Computed values

When YGaSnSi [P4/mmm] is calculated with HSE06, the volume is 21.1 Å³ per atom. When Nb₉AsO₂₅ [P4/n] (uniaxially strained by +1.5% along [110]) is calculated with PBEsol, the volume is 13.6 Å³ per atom. When Al₄BP₅ [R3m] is calculated with r2SCAN+SOC, the volume is 18.9 Å³ per atom. When Sr2Cu3O5 [Cmmm] (+0.8% uniaxial strain along [100]) is calculated with PBEsol, the volume is 13.0 Å³ per atom. When Mg2AsN3 [Cmc21] is calculated with r2SCAN, the volume is 12.0 Å³ per atom. We ran MACE-MPA-0 (machine-learned potential) on BaPbTaNbO₆ [F4̄3m] and found that its volume is 14.1 Å³ per atom. When Mg₂CdZnO₄ [P3m1] (-1.2% (0001) biaxial strain) is calculated with PBEsol+D4, the volume is 12.6 Å³ per atom. When Mn2Pd3Ni [C2/m] is calculated with PET-OMat-S (machine-learned potential), the volume is 14.3 Å³ per atom. We ran r2SCAN+D3(BJ) on Sc₂Si₄O₁₁ [P1̄] and found that its volume is 14.3 Å³ per atom. When GeSeTe [P2₁/m] is calculated with rev-vdW-DF2, the volume is 27.1 Å³ per atom. When Fe₂Co₅Ni [I4/mmm] (uniaxially strained by -1% along [001]) is calculated with PBEsol, the volume is 10.5 Å³ per atom. We ran SevenNet-l3i5 (machine-learned potential) on Ag3CuRu2 [Amm2] and found that its volume is 15.6 Å³ per atom. When SnGeSe₂ [C2] is calculated with SCAN+rVV10, the volume is 25.1 Å³ per atom. We ran LDA on MgHgZnTe₃ [Imm2] and found that its volume is 31.4 Å³ per atom. When Zr3InN [Pm-3m] (-3% uniaxial strain along [001]) is calculated with PBEsol, the volume is 17.7 Å³ per atom. We ran PBEsol on Sn3Te [P4/mmm] and found that its volume is 29.0 Å³ per atom. When Y₃Ir₂AgIn₃ [P6̄2m] is calculated with revTPSS, the volume is 21.3 Å³ per atom. When Cr₆IrRh [Pm3̄] (+1% (001) biaxial strain) is calculated with PET-OMat-S (machine-learned potential), the volume is 12.7 Å³ per atom. When AuAg₆ [R3̄m] is calculated with r2SCAN, the volume is 17.5 Å³ per atom. When Ta₃In₂S₆ [R32] is calculated with PBEsol, the volume is 20.4 Å³ per atom. We ran rMS-RPBEl on Sr₂TeSe₂ [I4/mmm] (P = 3 GPa) and found that its volume is 29.8 Å³ per atom. We ran PBEsol on Pb₂CdSnTe₄ [P4/mmm] (ordered, space group P4mm, 57% unlike pairs) and found that its volume is 31.3 Å³ per atom. When ScHf2TiC4 [P2/m] is calculated with PBEsol, the volume is 11.7 Å³ per atom. When Np₂Pt₂Tl [P4/mbm] is calculated with MACE-MPA-0 (machine-learned potential) (remark: not the ground state), the volume is 22.8 Å³ per atom.